First-principles data

1. As₃₅Ge₉Se₅₆ glass: r2SCAN meta-GGA (remark: a learned potential made the glass) static dielectric constant 10.1
2. 66ZrO₂-19TiO₂-15HfO₂ glass (mol%): r2SCAN meta-GGA (remark: a learned potential made the glass) static dielectric constant 24.4